Compound	Symmetry	Functional	Remark	Result
CoMg3Sc4	P4/mmm, #123	r2SCAN with spin–orbit coupling	-	spin magnetisation 0.06 T
SrGeSe2	Pmn21, #31	r2SCAN+rVV10	-	hole mass (along c) 0.46 m_e; hole mass (along a) 0.55 m_e; hole mass (along b) 5.7 m_e
Ni21Er2B6	Fm-3m, #225	r2SCAN	-	mean Bader charge (Er) 1.48 e; mean Bader charge (Ni) -0.05 e; mean Bader charge (B) -0.31 e
Pt4Ba2Sb3As	P-4m2, #115	r2SCAN	-	states at the Fermi level 0.55 per eV per atom
Ca8Ag2Al	C2/m	r2SCAN	-	resistivity times mean free path along worst axis 36.0 ×10⁻¹⁶ Ω m²
Y2AuAl	Amm2	r2SCAN	-	colour CIELAB (L*) 79; colour CIELAB (a*) -5; colour CIELAB (b*) 15; colour CIELAB (C*) 16
GaZnPdNi	F-43m, #216	r2SCAN	-	states at the Fermi level per eV per atom of its element (Ni 3d) 0.68; states at the Fermi level per eV per atom of its element (Pd 4d) 0.26; states at the Fermi level per eV per atom of its element (Zn 3d) 0.011; states at the Fermi level per eV per atom of its element (Ga 4s) 0.065; states at the Fermi level per eV per atom of its element (Ga 4p) 0.44
SrZnCo(PO4)2	P-1	r2SCAN+U	-	electrons per atom (filled shells, O 2p) 5.1; band centre from the valence band top (filled shells, O 2p) -3.43 eV
InSn5Se6	C2/m	r2SCAN+rVV10	-	mean interband ε2 from 800 to 2500 nm 23
PdRuLaGe2	I-4m2, #119	r2SCAN	-	quadrupole coupling size (Ru) 59.6 MHz; highest NQR line (Ru) 17.9 MHz; field gradient Vzz (Pd) 0.05 ×10²¹ V/m²; field gradient's asymmetry (Pd) 0.00; quadrupole coupling size (Pd) 0.727 MHz; highest NQR line (Pd) 0.218 MHz
HoY4N5	I4/mmm	r2SCAN	4f levels left out	energy above hull 1 meV/atom; density 6.72 g/cm³
RhCrTaTi	F-43m, #216	r2SCAN	-	electrons per atom (filled shells, Ti 3d) 2.8; band centre from the Fermi level (filled shells, Ti 3d) -2.29 eV; electrons per atom (filled shells, Ta 5d) 3.9; band centre from the Fermi level (filled shells, Ta 5d) -2.89 eV; electrons per atom (filled shells, Cr 3d) 5.4; band centre from the Fermi level (filled shells, Cr 3d) -1.45 eV